First-principles data

| crystal | space group | case | functional | remark | result |
|---|---|---|---|---|---|
| alpha-quartz silica | P3221, trigonal | S substituting for O complexed with an interstitial Na atom, charge 0, spin 1/2, about C1 symmetry, nucleus: Si with 4 O at 1.59 to 1.62 Å, 3.14 Å from the atom with the most spin | PBEsol on HSE06 geometries | - | integrated spin magnetization in the atom's Voronoi volume 0.014 electrons |
| monolayer GaSe on a polar monolayer of α-In2Se3-type Al2Se3 | - | 1×1 on 1×1 cells, the polar layer strained to fit, the polar layer's dipole towards GaSe, which lies on its fourfold side | HSE06-D3(BJ) on r2SCAN+rVV10 geometries | not checked against measurements | electrostatic potential offset of the upper vacuum from the lower vacuum 1.900 V |
| BCl3* on bixbyite Y2O3(111) fluorinated to 9.3 F per nm² | - | molecular adsorbate, areal density 0.52 nm⁻² | HSE06-D3//r2SCAN+rVV10 | not checked against measurements; one of several forms of this termination | adsorption energy E_ads (negative = exothermic) -2.89 eV |
| a single Sn adatom at a B step (with a triangular microfacet) of Ru(0001) | - | - | r2SCAN+rVV10 | this method missed its lab check on barriers; the program warned about an electronic state; the slab's magnetism may be an artefact | terrace hopping barrier, upper terrace 0.139 eV; step-descent barrier by hopping, from the upper step edge 0.537 eV; additional step-edge barrier for hopping down, taken as descent saddle energy minus terrace saddle energy 0.553 eV; downhill exchange barrier at the step, from the upper edge 0.689 eV; Ehrlich–Schwoebel barrier for exchange (step-descent saddle energy minus terrace saddle energy) 0.705 eV |
| complexation equilibrium [Ga(C5H7O2)(H2O)4]²⁺ + C5H7O2⁻ ⇌ [Ga(C5H7O2)2(H2O)2]⁺ + 2 H2O in water | - | ligand, in any protonation state: acetylacetonate | ωB97M-V/SMD//B3LYP-D4 with no outer waters | this method missed its lab check; the method's mean absolute error on like measurements is 9.3 log units | lg K for complex formation at 25 °C 20.6; standard Gibbs free energy of reaction at 25 °C -117.6 kJ mol⁻¹ |
| C (carbon) | Fd-3m, cubic | substitutional Zr dopant, charge -1, spin 1/2, about D2d symmetry, nucleus: Zr with 12 C at 1.93 to 2.60 Å, part of the defect and with the most spin | HSE | hardly checked against measurements for such a metal; much of the isotropic part may be the PAW potential's error; the isotropic part is numerically unsure by about 3 MHz; the orbital term is left out, and may be large; the isotropic part lacks core polarization | smallest-magnitude principal value of the ⁹¹Zr hyperfine tensor 35.5 MHz; A(⁹¹Zr) principal value (middle in magnitude) 35.5 MHz; ⁹¹Zr hyperfine interaction tensor eigenvalue of greatest magnitude 80.1 MHz |
| Rh(chd) adsorbed on Rh(100) | - | chd: 1,3-cyclohexadiene | rev-vdW-DF2 | this method missed its lab check | formation energy referenced to solid Rh and gas-phase CH4 and H2 4.80 eV |
| Ir | Fm-3m | randomly placed Sb atoms on Ir sites, 12.0 per 100 lattice sites | GGA-PBEsol | - | RMS atomic displacement from lattice sites 0.10 Å; peak principal strain w.r.t. the perfect crystal of equal volume, any cell, error up to 2 percentage points 0.2 % |
| rutile (titanium dioxide) | - | F substituting for O complexed with Mg substituting for Ti, charge -1, atom: F with 1 Mg at 2.01 Å, 2 Ti at 2.09 to 2.11 Å and 1 O at 2.59 Å, part of the defect | r²SCAN | - | ground-state q_Bader(F) -0.80 e |
| reaction IrCl(CO)3* → IrCl(CO)2* + CO* on Si-terminated IrSi(011) (axes b < a < c) precovered with 7.6 CH3 per nm² | - | in-plane cell area 1.57 nm² | harmonic transition-state theory on RPBE//rev-vdW-DF2 | an adsorbed state may be short-lived; the layer rearranges into a higher form than its reference, and a lower one may exist; may be too fast, as any rise to the separated fragments isn't counted; the reactant is unbound in this method, so this means little | log10 k_fwd (s⁻¹) at 200 °C -18.6; log10 k_fwd (s⁻¹) at 300 °C -13.5; log10 k_fwd (s⁻¹) at 400 °C -10.0 |
| ZrO2, polar orthorhombic Pca21 structure, O sublattice 3.12% vacant with no charge compensation | - | film normal (001), 0% biaxial strain, Zr32O62 supercell, collective polarization reversal by polar-spacer layer role swap | r²SCAN | the same calculation in r2SCAN+rVV10 missed its lab check; real films switch at far lower fields | intrinsic coercive field from the maximum slope of the switching path, forward 10.7 MV/cm; intrinsic coercive field for backward switching, from the steepest slope of the energy path 7.2 MV/cm |
| an O vacancy with added OH near the interface of SiO2 on Si(001) (model 2) | - | 0.8 Å into the Si from interface 1 | HSE | one site in one model; a lower structure may be missing; not checked against measurements | energy released on binding a free OH radical (positive if bound), charge 0 throughout 2.82 eV; binding energy relative to the gas-phase OH radical (positive when bound), Fermi energy at the VBM of Si 4.12 eV; Eb (>0 bound, free OH radical reference) at midgap EF of Si 3.56 eV; binding energy (positive if bound) relative to a free OH radical, Fermi level at the CBM of Si 3.00 eV |
| beta-silicon carbide | - | interstitial P atom, charge state +1 | r2SCAN + T-matrix | not checked against measurements; the defect's scattering is probably a little low; a charged defect's resonance can depend on the cell's size | frequency of the lowest phonon-scattering resonance, sharp or broad, determined from scattering phase shifts 5.2 THz |
| corundum (alumina) | - | Tc substituting for Al, net magnetization 2 μB (q = 0), 1 μB (q = -1) | HSE | such values missed their lab check | lattice relaxation energy in charge state 0, starting from the relaxed structure of charge state -1 1.08 eV; HR factor, q = 0, starting at the q = -1 geometry 13; effective vibrational energy ħΩ of the charge 0 state along the 0/-1 configuration coordinate 77 meV; lattice relaxation energy in charge state -1, starting from the relaxed structure of charge state 0 1.07 eV; HR factor, q = -1, starting at the q = 0 geometry 13; effective vibrational energy ħΩ of the charge -1 state along the 0/-1 configuration coordinate 75 meV |
| first intermediate in the aqueous cleavage of the Si-O bond of SiF3-OSi(OH)3 (a cluster model of SiO2) by water | - | 1 further explicit water, in pure water, associative path; at this point: adduct | B3LYP-D4/C-PCM | - | length of the Si–O bond to the leaving group 1.627 Å |
| non-crystalline In-Ga oxide of metal composition In:Ga = 1:5 | - | O atom (bonded to 1 In and 2 Ga; 3.01 Å from the defect) at an O vacancy (charge 0; the missing O was bonded to 1 In and 2 Ga; nearest metals Ga at 1.5 Å, Ga at 1.7 Å, In at 2.2 Å, Ga at 3.5 Å and Ga at 3.6 Å) | r²SCAN | such values missed their lab check; a learned potential made the glass | ¹⁷O quadrupole coupling constant (C_Q) 3.96 MHz; EFG asymmetry parameter η 0.32 |